Calculated properties

Pd3In (P63/mmc), neutral Pd vacancy, calculated in a cell of 24 atoms by DFT-PBEsol => density of states within about 0.4 eV of the Fermi level 0.747 states/eV per atom
Eu2Ca4Sn3Pb5 (C2) by DFT-HSE06 (remark: doubtful: it includes the strain energy of another functional's geometry) => formation energy -0.48 eV per atom
RbLiTe (P4/nmm) by DFT-r2SCAN (remark: doubtful) => hole mass (harmonic mean over directions) 0.837 m_e
ordered SrCaSi0.25Ge0.75 (I4mm) by DFT (LDA) (remark: doubtful: the gap is so narrow that the bands may be inverted) => hole mass (harmonic mean over directions) 0.313 m_e
Hf3PtSe8 (P-3m1), neutral Hf vacancy (site 2 of 2), calculated in a cell of 36 atoms by HSE06+D3(BJ) => calculated gap between filled and empty levels 0.000 eV
(010)-oriented ordered PbS0.75Se0.25 surface (P21/m), 10.5 Å thick film by HISS+SOC => calculated band gap 1.17 eV
Mg3Cd3S2Se4 (Cm), neutral Se vacancy (site 4 of 4), 36-atom cell, chemical potentials of the pure elements by MACE-MPA-0 (machine-learned potential) => formation energy 3.67 eV
(11-20)-oriented CsPrS2 surface (R-3m), 4.2 Å thick film by TASK => ionization potential 3.23 eV
TaPd3 (Pmmn), (001) surface, 4.8 Å film by DFT-r2SCAN => mean distance to the nearest neighbour 2.613 Å, distance between the film's outermost nuclei 3.118 Å, shortest distance between two atoms 2.573 Å
MgS (F-43m) by DFT-PBEsol => longitudinal speed of sound in a polycrystal 6.312 km/s, transverse speed of sound in a polycrystal 2.962 km/s, elastic Debye temperature 351.5 K
Ca2Pt3CuAs4 (C222), substitutional Pb on the As site (site 2 of 3), 1/12 substitution by DFT-r2SCAN => substitution energy 1.02 eV
A15 Cr3Si, substitutional Mn on the Si site, 1/8 substitution by GAM (remark: doubtful: it includes the strain energy of another functional's geometry) => substitution energy 3.52 eV
YZr2Pt9 (P4/mmm), neutral Pt vacancy (site 3 of 4), calculated in a cell of 24 atoms by r²SCAN+SOC => density of states within about 0.4 eV of the Fermi level 0.372 states/eV per atom
Mg5Al9 (R-3m), neutral Mg interstitial, 56-atom cell, Mg-rich by DFT-PBEsol => formation energy 0.63 eV
PtAu (P63/mmc), neutral Au-on-Pt antisite, 48-atom cell by DFT-r2SCAN => mean outward shift of the defect site's first shell of neighbours 0.019 Å, largest shift of a host atom 0.028 Å
ZrPtGa (P63/mmc), neutral Pt vacancy, 36-atom cell, chemical potentials of the pure elements by DFT-HSE06 (remark: doubtful: it includes the strain energy of another functional's geometry) => formation energy 2.87 eV
GeSe (P3m1) by DFT-HSE06 => calculated band gap 0.51 eV [experiment: GeSe (orthorhombic, Pnma): band gap 1.16 eV]
(11-20)-oriented Mg2InN surface (P63/mmc), 8.0 Å thick film by DFT-r2SCAN => surface energy 1.17 J/m²
SrAuP (P-6m2), substitutional Ag on the Sr site (site 1 of 2), 1/12 substitution by DFT-PBEsol => substitution energy 3.19 eV
CuGe2P3 (Cc) by DFT-r2SCAN => lattice constant a 6.535 Å, lattice constant b 11.35 Å, lattice constant c 6.549 Å
(11-20)-oriented A-Gd2O3 surface, 5.6 Å thick film by DFT-HSE06 => ionization potential 4.35 eV
ZrGeO4 (I41/amd), (110) surface, 7.1 Å film by AM05 => ionization potential 7.42 eV
Sr2Pt3GaSi4 (C222) by DFT-r2SCAN => density of states within about 0.4 eV of the Fermi level 0.349 states/eV per atom
V4PS8 (F-43m), substitutional Cr on the vanadium site, 1/8 substitution by DFT-r2SCAN (remark: doubtful) => density of states within about 0.4 eV of the Fermi level 0.321 states/eV per atom, spin polarisation near the Fermi level -16.54 %, net spin moment of the cell 6.196 μB, largest spin moment on one atom 1.352 μB